DFT results

compound, case, method, remark, result
amorphous SiO2 surface with 1.4 free OH/nm², "etch step (*O)3SiF + HF(g) + HF(g) → (*O)2SiF2 + *OH + HF(g) (HF breaking the Si-O back bond, with a second HF as the proton's relay), attack on the 1.65 Å bond of the Si with pre-reaction bonds to F (1.58 Å) and O (1.63, 1.63, 1.65 Å), in a cell of 1.45 nm²", HSE06-D3(BJ)//r2SCAN+rVV10, "one patch of a glass that a learned potential made; one site of one small amorphous model; other bonds change too; the surface is metastable, as it has a lower form", "calculated gap of the thin slab with its surface states (at the transition state) 6.63 eV; calculated gap of the thin slab with its surface states (after the step, with any gaseous product gone) 6.97 eV; highest occupied level of the slab (after the step, with any gaseous product gone, relative to vacuum) -8.77 eV; lowest unoccupied level of the slab (after the step, with any gaseous product gone, relative to vacuum) -1.80 eV"
Si(100)-(2×1):H with one H per dimer atom, "etch step (*Si)2(*SiH)Si(NH2) + HF(g) → (*Si)2SiF(NH2) + *SiH2 (HF breaking the Si-Si dimer bond), cell area 1.18 nm²", HSE06-D3(BJ)//r2SCAN+rVV10, "its k-points omit Γ, so the gap may be too wide", "calculated gap of the thin slab with its surface states (before the step) 2.10 eV; highest occupied level of the slab (before the step, relative to vacuum) -5.23 eV; lowest unoccupied level of the slab (before the step, relative to vacuum) -3.12 eV; calculated gap of the thin slab with its surface states (at the transition state) 2.15 eV; calculated gap of the thin slab with its surface states (with the products adsorbed) 2.16 eV"